Computed values

| compound | symmetry | functional | formation energy [eV/atom] | observed |
|---|---|---|---|---|
| Ru4BaB4 | P42/n, tetragonal | r²SCAN | -0.3 | - |
| Zn6Rh2Mg | C2/m, monoclinic | r²SCAN | -0.3 | - |
| SnIn2Br6 | R3, rhombohedral | r²SCAN+rVV10 | -0.9 | - |
| ScCeTl2Te4 | P2/m, monoclinic | r²SCAN+rVV10 | -1.1 | - |
| WLi2SiN4 | I-4, tetragonal | r²SCAN | -1.0 | - |
| Ba2AlGeP | P21/m | r²SCAN+rVV10 | -0.9 | - |
| IrCrLaO6 | P-31c, trigonal | r²SCAN+U | -2.2 | - |
| CoFeCrSi | F-43m, cubic | r²SCAN | -0.2 | - |
| BiMgSr2Sb | Cmc21, orthorhombic | r²SCAN+rVV10 | -1.0 | - |
| MnIr3 | I4/mmm | r²SCAN | -0.2 | - |
| LaCu6Ga4 | P-6m2 | r²SCAN | -0.3 | - |
| NaP3O8 | C2/m, monoclinic | r²SCAN | -2.2 | - |
| NbCoTlS3 | P21/m, monoclinic | r²SCAN | -0.8 | - |
| FeCuLaCaO6 | Pc, monoclinic | r²SCAN+U | -2.2 | - |
| RhIrGe2 | Pmn21 | r²SCAN | -0.5 | - |
| CDO-type zeolite silica | Cmcm, orthorhombic | r²SCAN | -3.0 | SiO2 (low quartz (α-quartz), P3121): formation enthalpy -910.9 kJ/mol, or -3.147 eV/atom (298 K) |
| Al2Ag4Ba3 | C2/m, monoclinic | r²SCAN | -0.2 | - |
| Ta3Rh | Pm-3n | r²SCAN | -0.4 | - |
| Au7Bi2 | R-3m | r²SCAN | 0.0 | - |
| AuCuTa2 | P4mm, tetragonal | r²SCAN | 0.0 | - |
| CdTl3Na3Cl8 | R-3m, rhombohedral | r²SCAN+rVV10 | -1.6 | - |
| Zn8Pd3Y3 | Immm, orthorhombic | r²SCAN | -0.6 | - |
| Ag4ZrY | P4/mmm, tetragonal | r²SCAN | -0.2 | - |
| K3LaU2S6 | C2/m | r²SCAN+rVV10 | -1.9 | - |